First-principles data

The (110) surface of NiCu3 (space group P4/mmm) (3.5 Å film) was studied in GGA-PBEsol, where its work function equals 5.0 eV.

Within r2SCAN+D3(BJ)-ATM+SOC, a (010) slab of La6GeTe3S2 (space group C2/m) (t_film = 12.9 Å) is found to have a work function of 2.4 eV.

Within HISS, a (11-20) slab of ZrNb3C3 (space group R3m) (t_film = 6.3 Å) is found to have a work function of 3.3 eV.

The (10-10) surface of CuGe (space group P63/mmc) (13.1 Å film) was studied in GGA-PBEsol, where its work function equals 4.6 eV.

Within HISS+SOC, a (110) slab of TiIrZn2 (space group F-43m) (t_film = 10.8 Å) (remark: doubtful: the cell's symmetry or starting geometry may have kept it from a lower structure) is found to have a work function of 4.5 eV.

A (010) slab of Ta3Mo (space group Immm) (t_film = 4.6 Å) was studied in GGA-PBEsol, where its work function equals 4.6 eV.

A (010) slab of GaAlAsSb (space group Cm) (t_film = 5.3 Å) was studied in r2SCAN+D3(BJ), where its work function equals 4.3 eV.

Within r²SCAN, a (10-11) slab of Ba3Sr2In4 (space group P-3m1) (t_film = 18.4 Å) is found to have a work function of 2.3 eV.

The (11-20) surface of PtAuAg2 (space group R-3m) (8.4 Å film) was studied in GGA-PBEsol, where its work function equals 4.6 eV.

A (110) slab of Y3ScAl4 (space group P4/mmm) (t_film = 12.4 Å) was studied in mBEEF, where its work function equals 3.6 eV.

A (100) slab of PdCuAsO (space group P4/nmm) (t_film = 7.8 Å) was studied in r²SCAN, where its work function equals 5.1 eV.

A (001) slab of RhBi2 (space group P21/c) (t_film = 6.2 Å) was studied in GGA-PBEsol, where its work function equals 3.9 eV.

The (10-11) surface of Sr4S3 (space group R-3m) (7.3 Å film) was studied in r2SCAN+SOC, where its work function equals 3.3 eV.

The (100) surface of CoVS3 (space group P21/m) (11.6 Å film) was studied in GGA-PBEsol, where its work function equals 5.6 eV.

Within optB88-vdW, a (010) slab of Hf5C4N (space group Immm) (t_film = 4.6 Å) is found to have a work function of 3.1 eV.

A (010) slab of YAu6Al (space group C2/m) (t_film = 6.5 Å) was studied in r²SCAN, where its work function equals 4.5 eV.